[r2SCAN] tetragonal Cs₂AgZnF₆ [I4/mmm, no. 139]: minimum Zn–F interatomic distance = 2.00 Å, minimum Ag–F interatomic distance = 2.10 Å, minimum Cs–F interatomic distance = 3.06 Å
[r2SCAN] orthorhombic Sc₃CS₂ [Immm, no. 71]: minimum Sc–C interatomic distance = 2.31 Å, minimum Sc–S interatomic distance = 2.55 Å
[r2SCAN] YScZnIn [F-43m]: minimum Sc–Zn interatomic distance = 3.09 Å, minimum Y–In interatomic distance = 3.09 Å, minimum Y–Zn interatomic distance = 3.09 Å
[r²SCAN+rVV10] cubic Cs₃BiO₃ [P2₁3, no. 198]: minimum Bi–O interatomic distance = 2.06 Å, minimum Cs–O interatomic distance = 2.85 Å